## perovskite gadolinium orthochromite, (100) face
r2SCAN results
surface energy: 1.7 J/m²

## NH4ScAs2O7 (space group P21/c, No. 14)
HSE06 results
computed band gap: 6.0 eV

## Hg2Ru2O7 pyrochlore
r2SCAN results
density: 8.89 g/cm³
energy above competing phases: -59 meV/atom
cohesive energy: 3.90 eV/atom

## Co3GaGe2 (space group P6/mmm)
r2SCAN results
density: 7.90 g/cm³
energy above competing phases: 7 meV/atom
cohesive energy: 4.24 eV/atom
states at Fermi level: 0.34 per eV per atom